DFT results

- monoclinic zirconia, technetium-on-zirconium substitution, charge -1, spin 1, about C1 symmetry, nucleus: Zr with 7 O at 2.06 to 2.28 Å, 3.34 Å from the atom with the most spin: PBEsol on HSE06 geometries (remark: hardly checked against measurements for such a metal; the isotropic part lacks core polarization) ⁹¹Zr anisotropic hyperfine coupling constant b (A∥ = a + 2b) -0.60 MHz